{"compound": "rhombohedral Al1 Ga1 S3", "space_group": "No. 166", "method": "an optimally tuned hybrid (PBE-based, with a spin-orbit correction)", "theoretical difference between the minimum direct gap and the fundamental gap with the optimally tuned hybrid functional [eV]": 0.25}
{"compound": "(010) monoclinic Mo1 O4 Zn1 surface", "space_group": "No. 13", "method": "HSE06, with the vacuum from r2SCAN+rVV10", "HSE06 ionization potential [eV]": 8.01, "EA (HSE06, most stable surface) [eV]": 4.46}
{"compound": "NV⁻ colour centre in diamond strained by (+0.5, +0.5, 0)% with one back-position Si atom, 0.5% carbon-13 and 1.5% silicon-29", "method": "Our DFT code (PBE, 216 sites) and PyCCE", "A_iso(¹³C, C1) [MHz]": 126, "nuclear-spin memory qubits per defect center": 0.184, "T2* (Ramsey) [µs]": 3.83, "T_2,echo [ms]": 1.95}
{"compound": "tetragonal ordered Ga0.5Al0.5Sb", "space_group": "No. 115", "method": "an optimally tuned hybrid (PBE-based)", "tuned short-range Fock exchange fraction α [%]": 27.2, "WF spread Ω for the orbital used to tune the hybrid [Å²]": 3.75}
{"compound": "pyrochlore Hg2Nb2O7", "method": "DFT (r2SCAN)", "atomic volume [A^3/atom]": 13.1}
{"compound": "trigonal Cd2 F6 Hg1", "space_group": "No. 164", "method": "r2SCAN+rVV10", "electron DOS mass [m_0]": 0.42, "electron effective mass in the lightest direction [m_0]": 0.41, "largest principal value of the conduction-band effective mass tensor [m_0]": 0.48, "interband spacing to the next-higher band at the electron band edge [eV]": 2.88, "m*_DOS,h [m_0]": 8.07, "minimum eigenvalue of the hole effective-mass tensor [m_0]": 2.85}
{"compound": "orthorhombic Cu2 Ge1 S4 Sr1", "space_group": "No. 23", "system": "element: Cu, temperature: 600, vacancies: 0", "method": "PET-MAD, by classical dynamics", "remark": "an upper limit", "log10 D*(Cu) at 600 K (value or upper limit, perfect crystal, universal-potential MD) [cm²/s]": -8.07, "decimal logarithm of the perfect-crystal copper-ion conductivity at 600 K (universal-potential molecular dynamics, estimate or upper limit) [S/cm]": -3.51}
{"compound": "Si: silicon with 1 In and 2 Si added, in charge state +2, structure 867067", "method": "DFT (r2SCAN)", "energy referenced to the starting point [eV]": -1.15}
{"compound": "dimerized H3C–Si(O)(O)–Si–NH2 surface strained by −1.5%", "method": "VASP (PBE, initial state)", "Si 2p core-level shift of the right atom [eV]": 0.23}
{"compound": "Cl|Si2Ge2|CN at +1% strain with 6×10¹² electrons per cm²", "method": "VASP (PBE, rigid bands)", "energy-gap Stark shift [meV]": -131}
{"compound": "−2%-strained Pt/Ru(0001) surface at 1 Pa and 25 °C", "method": "RPBE", "remark": "counted from water less hydrogen", "O adsorbate energy [eV]": 2.40}
{"compound": "triclinic F8 Sb1 Tl1", "space_group": "No. 2", "method": "DFT (r2SCAN)", "electron band mass [m_0]": 0.80}
{"compound": "NV⁻ center in 3C-SiC with 0.53% ¹³C and 2.68% ²⁹Si under (+2, +2, +2)% strain", "method": "r2SCAN hyperfine tensors in a cluster-correlation expansion (single nuclei)", "T2* (Ramsey) [µs]": 1.13}
{"compound": "SiC: 4H-SiC with 2 Cl and 1 H added, in charge state +2, structure 98c7db", "method": "Our DFT code (PBEsol)", "energy referenced to the starting point [eV]": -1.09}
{"compound": "hexagonal Ca3 Li2 S4", "space_group": "No. 186", "method": "DFT (r2SCAN)", "atomic volume [A^3/atom]": 20.6}
{"compound": "Sr2Zn2O2SeS", "space_group": "P3m1", "method": "DFT (r2SCAN)", "atomic volume [A^3/atom]": 19.9}